compound  case  functional  remark  thermochemical threshold energy at 0 K [eV]
the gas-phase dissociative electron attachment e⁻ + Si(nBu)Cl2 → SiCl2⁻ + nBu  -  r2SCAN-D4//ωB97X-D3(BJ)  not checked against measurements  0.66
dissociative electron attachment to gas-phase C₂F₅ producing CF₃⁻ and CF₂  parent molecule: pentafluoroethyl radical  CCSD(T)//ωB97X-D3(BJ)  not checked against measurements  0.61
gas-phase dissociative electron attachment e⁻ + Zn(Me-amd)2 → Zn(Me-amd) + Me-amd⁻  Me-amd: N,N'-dimethylacetamidinato  B2GP-PLYP-D3(BJ)//ωB97X-D3(BJ)  not checked against measurements  2.05
gas-phase electron-impact dissociative ionization In(O₂CH)₃ + e⁻ → O₂CH⁺ (rearranged) + In(O₂CH)₂ + 2e⁻  -  B2GP-PLYP-D3(BJ)//ωB97X-D3(BJ)  not checked against measurements  11.65
gas-phase dissociative ionization e⁻ + AlCl2(NHMe) → AlCl2⁺ + NHMe + 2 e⁻  -  PBE0-D3(BJ)//ωB97X-D3(BJ)  not checked against measurements  11.98
process RhOI(g) + e⁻ → RhI(g) + O⁺(g) + 2e⁻  -  B2GP-PLYP-D3(BJ)//ωB97X-D3(BJ)  not checked against measurements  17.68
loss of F⁻ from NbF₅(AsH₃) on gas-phase electron attachment to leave neutral NbF₄(AsH₃)  -  PBE0-D3(BJ)//ωB97X-D3(BJ)  not checked against measurements  1.97
gas-phase DEA channel YH₂(NH₂) + e⁻ → YH₂ + NH₂⁻  -  r2SCAN-D4//ωB97X-D3(BJ)  not checked against measurements  3.65
gas-phase EI fragmentation SnF₃(NH₂) + e⁻ → [SnF₂(NH₂)]⁺ + F + 2e⁻  -  B2GP-PLYP-D3(BJ)//ωB97X-D3(BJ)  not checked against measurements; a structure keeps a stray imaginary mode  13.41
gas-phase dissociative ionization e⁻ + W(O)Me2 → W(O)Me + CH3⁺ + 2 e⁻  -  PBE0-D3(BJ)//ωB97X-D3(BJ)  not checked against measurements; a ground state's spin is unsure  13.24
electron-induced cleavage of a free TiCl(NH₂)₂ molecule into neutral TiCl(NH₂), the NH₂⁺ fragment ion and 2 outgoing electrons  -  r2SCAN-D4//ωB97X-D3(BJ)  not checked against measurements  15.08
formation of the Hf(NCO)₂⁺/NCO⁻ ion pair in electron collisions with free Hf(NCO)₃ molecules  -  PBE0-D3(BJ)//ωB97X-D3(BJ)  not checked against measurements  8.91
process HfF₃(g) + e⁻ → HfF₂(g) + F⁺(g) + 2e⁻  -  ωB97M-V//ωB97X-D3(BJ)  not checked against measurements; the spin-orbit correction may lower a closed shell slightly too much  24.00
process CBr₂I₂(g) + e⁻ → CBr₂I(g) + I⁺(g) + 2e⁻  -  B2GP-PLYP-D3(BJ)//ωB97X-D3(BJ)  this method's mean absolute error is over its lab check's limit  11.95
reaction MoI₃(g) + e⁻ → MoI₂⁺(g) + I⁻(g) + e⁻  -  r2SCAN-D4//ωB97X-D3(BJ)  not checked against measurements  7.65
reaction Ga(NCO)(g) + e⁻ → Ga⁺(g) + NCO⁻(g) + e⁻  -  CCSD(T)//ωB97X-D3(BJ)  not checked against measurements  7.04
loss of O⁻ from CoOI on gas-phase electron attachment to leave neutral CoI  -  PBE0-D3(BJ)//ωB97X-D3(BJ)  not checked against measurements  2.68
process CH₂FCF₃(g) + e⁻ → CF₃CHF(g) + H⁺(g) + 2e⁻  parent molecule: 1,1,1,2-tetrafluoroethane  B2GP-PLYP-D3(BJ)//ωB97X-D3(BJ)  this method's mean absolute error is over its lab check's limit  17.81
gas-phase EI fragmentation TaHF₃ + e⁻ → [TaF₃]⁺ + H + 2e⁻  -  B2GP-PLYP-D3(BJ)//ωB97X-D3(BJ)  not checked against measurements  10.71
the gas-phase ion-pair formation e⁻ + Nb(O)H2 → NbH2⁺ (rearranged) + O⁻ + e⁻  -  B2GP-PLYP-D3(BJ)//ωB97X-D3(BJ)  not checked against measurements  13.64
dissociative electron attachment to gas-phase RuO(OH) producing RuO⁻ and OH  -  r2SCAN-D4//ωB97X-D3(BJ)  not checked against measurements; a ground state's spin is unsure  2.28
gas-phase ion-pair formation e⁻ + ScCl2(NHMe) → ScCl(NHMe)⁺ + Cl⁻ + e⁻  -  B2GP-PLYP-D3(BJ)//ωB97X-D3(BJ)  not checked against measurements  8.08
dissociative electron attachment to gas-phase Ru(O)H yielding RuH⁻ + O  -  CCSD(T)//ωB97X-D3(BJ)  not checked against measurements; some of this molecule's thresholds have a large triples correction  4.25
the gas-phase dissociative ionization e⁻ + ReO3H → ReO3⁺ + H + 2 e⁻  -  CCSD(T)//ωB97X-D3(BJ)  not checked against measurements; some of this molecule's thresholds have a large triples correction  13.87
the gas-phase dissociative electron attachment e⁻ + SbEtCl2 → SbEtCl⁻ + Cl  -  ωB97M-V//ωB97X-D3(BJ)  not checked against measurements  2.02
the gas-phase ion-pair formation e⁻ + Si(O)MeCl → Si(O)Me⁺ + Cl⁻ + e⁻  -  CCSD(T)//ωB97X-D3(BJ)  not checked against measurements  9.16
the gas-phase dissociative electron attachment e⁻ + GaCl2(OtBu) → GaCl2⁻ + OtBu  -  r2SCAN-D4//ωB97X-D3(BJ)  not checked against measurements  0.59
gas-phase ion-pair formation e⁻ + SiCl3(NEtMe) → SiCl2(NEtMe)⁺ + Cl⁻ + e⁻  -  ωB97M-V//ωB97X-D3(BJ)  not checked against measurements  7.72
the gas-phase dissociative ionization e⁻ + InMe2(vinyl) → InMe(vinyl) + CH3⁺ + 2 e⁻  -  CCSD(T)//ωB97X-D3(BJ)  not checked against measurements  12.55
the gas-phase dissociative ionization e⁻ + P(NMe2)2 → P(NMe2)⁺ + NMe2 + 2 e⁻  -  PBE0-D3(BJ)//ωB97X-D3(BJ)  not checked against measurements  9.61
electron-induced cleavage of a free W(CO)₂(NH₃) molecule into neutral W(CO)(NH₃), the CO⁺ fragment ion and 2 outgoing electrons  -  CCSD(T)//ωB97X-D3(BJ)  not checked against measurements  16.14
reaction AlF(g) + e⁻ → Al⁺(g) + F⁻(g) + e⁻  -  ωB97M-V//ωB97X-D3(BJ)  not checked against measurements  9.34